DFT results

PbCdI4 in P3m1, trigonal, +3.6% biaxial strain in the (0001) plane
functional: PBE+D3(BJ)
lattice constant a: 4.528 Å
lattice constant c: 13.52 Å
density: 5.724 g/cm³
mean distance to the nearest neighbour: 3.151 Å
shortest distance from Pb to its first shell of neighbours: 3.235 Å
longest distance from Pb to its first shell of neighbours: 3.236 Å

WMo2Si6 in C222, orthorhombic
functional: r2SCAN
lattice constant a: 4.587 Å
lattice constant b: 7.940 Å
lattice constant c: 6.588 Å
density: 7.533 g/cm³
mean distance to the nearest neighbour: 2.556 Å
shortest distance from Si to its first shell of neighbours: 2.546 Å

4H-ZnS in P63mc, +1.2% biaxial strain in the (0001) plane
functional: PBE
lattice constant a: 3.894 Å
lattice constant c: 12.51 Å
density: 3.939 g/cm³
mean distance to the nearest neighbour: 2.363 Å
shortest distance from Zn to its first shell of neighbours: 2.361 Å
longest distance from Zn to its first shell of neighbours: 2.376 Å
experiment: unstrained ZnS (4H, P63mc): a = 3.81, c = 12.45 Å; unstrained ZnS (wurtzite, P63mc): density 4.03 g/cm³

ZnTiO3 in Imma, orthorhombic
functional: PBEsol
lattice constant a: 5.463 Å
lattice constant b: 7.395 Å
lattice constant c: 4.993 Å
density: 5.309 g/cm³
mean distance to the nearest neighbour: 1.932 Å
experiment: ZnTiO3 (R-3): density 5.16 g/cm³

K4NiV2O6 in C2/m
functional: PBE+U
lattice constant a: 9.301 Å
lattice constant b: 6.409 Å
lattice constant c: 8.212 Å
β of the conventional cell: 90.20 °

Ba2BiNbO6 in Amm2, orthorhombic, at 2.5 GPa
functional: r2SCAN
remark: doubtful: the k-mesh, or the interpolation on it, may be too coarse
lattice constant a: 8.254 Å
lattice constant b: 6.248 Å
lattice constant c: 6.327 Å
density: 6.845 g/cm³
mean distance to the nearest neighbour: 2.141 Å
shortest distance from O to its first shell of neighbours: 1.871 Å

HfVS4 in P-6m2, no spin
functional: PBE+D3(BJ)
lattice constant a: 3.341 Å
lattice constant c: 11.64 Å
density: 5.279 g/cm³
mean distance to the nearest neighbour: 2.450 Å

Ge2Sb4Se3Te5 in R3m
functional: rev-vdW-DF2
lattice constant a: 4.188 Å
lattice constant c: 80.49 Å
density: 6.142 g/cm³
mean distance to the nearest neighbour: 2.919 Å
shortest distance from Ge to its first shell of neighbours: 2.710 Å
longest distance from Ge to its first shell of neighbours: 2.829 Å